First-principles data

Crystal  System  Method  Remark  Rigid-band optical effective mass of the undoped host along the c axis at the same hole density [m0]  Hole optical effective mass perpendicular to c from the rigid bands of the pristine host at equal carrier density [m0]
heavily beryllium-doped GaAlAs2 (P-4m2) with 12.5% aluminum-site substitution (1.4×10²¹ cm⁻³)  non-SOC calculation, ordered alloy host at its undoped r2SCAN lattice constants, periodic neutral impurity array  LAK on r²SCAN geometries  the same calculation in HSE06 missed its lab check  0.527  0.525